First-principles data

| compound | case | theory | remark | transition level below conduction band (+1/-1) [eV] |
|---|---|---|---|---|
| substitutional chlorine impurity (Cl_O) in low-density (5.53 g cm⁻³) amorphous InGaZnO4 | at an O site originally bonded to In at 2.14 Å, In at 2.18 Å, In at 2.25 Å, In at 2.26 Å | DD-PBE0 | a learned potential made the glass; not checked against measurements; one site in one model; the ion has left its site, so it's more like an interstitial near a neutral vacancy | 0.01 |